Computed values

* fcc Co(100): RPBE ε$_d$ − E$_F$ of surface-layer Co -1.45 eV